Computed values

We ran r2SCAN+rVV10 on a surface Pt atom (bonded to 9 Pt, and to O of the adsorbate; 0.1 Å above the adsorbate-free surface's top heavy atom) beside intact adsorbed acetic acid on bare Pt(111) (coverage 0.94 per nm²) and found that its shortest bond length Pt-Pt is 2.80 Å, its longest bond length Pt-Pt is 2.84 Å and its bond length Pt-O (to the adsorbate) is 2.16 Å.
We ran r2SCAN+rVV10 on a freestanding ZrO2 membrane with (010) faces and 6 cation layers, derived from the polar oIII polymorph (Pca2_1) (polar axis c, 2×1 cell, bare, 2 La for Zr and 1 O vacancy per 54 Å² cell, dopants in the middle layers) (remark: not checked against measurements; the doped film is only metastable; the k-mesh can miss a band edge) and found that its ionisation energy (face with the higher vacuum level) is 8.00 eV, its ionisation energy (face with the lower vacuum level) is 7.35 eV, its electron affinity (face with the higher vacuum level) is 4.76 eV, its electron affinity (face with the lower vacuum level) is 4.12 eV and its calculated band gap (counting any surface states) is 3.24 eV.
We ran PBEsol ΔSCF on r2SCAN+rVV10 geometries on an F atom (bonded to 2 Al of the surface; F-surface Al 1.75 to 1.78 Å) of reacted F2 (split into 2 × F (on Al)) on amorphous Al2O3 surface with F at an areal density of 7.2 atoms/nm² (adsorbed at a surface density of 0.90 × 10¹⁴ per cm²) (remark: not checked against measurements; one small patch, and a learned potential made the glass; the surface is metastable, as it has a lower form; other products may be lower) and found that its core-level F 1s binding-energy shift (relative to F bonded to F in gaseous F2) is -1.98 eV.
We ran HSE06 ΔSCF on a Ga atom (bonded to 3 N at 1.93 to 1.94 Å; 2.0 Å from the defect's centre; 1.6 Å into the Al0.25Ga0.75N from the interface at the Ga face (0001) of GaN) at an N vacancy (charge +1; 1.0 Å into the Al0.25Ga0.75N from the interface at the Ga face (0001) of GaN) in a stack of pseudomorphic Al0.25Ga0.75N on GaN(0001) (remark: atoms' shifts narrowly missed their lab check; one small model of the interface; the alloy is an ordered stand-in) and found that its core-level Ga 2p binding-energy shift (relative to the same atom without the defect) is 0.63 eV.